Computed values

Compound, Symmetry, Method, Remark, Result
KLiTlSb, R3m, N12, doubtful, mean electronic relative permittivity 12.11; long-wavelength refractive index (mean over directions) 3.480
Mg2AlGa3O8, "Cm, no. 8", EV93, -, mean electronic relative permittivity 3.449; long-wavelength refractive index (mean over directions) 1.857
pyrite-type CdSe2, -, DFT-PBEsol, doubtful, mean electronic relative permittivity 12.15; long-wavelength refractive index (mean over directions) 3.485
Na2TiTeO6, "R-3, no. 148", N12, -, mean electronic relative permittivity 5.048; long-wavelength refractive index (mean over directions) 2.247; birefringence (extraordinary less ordinary index) 0.017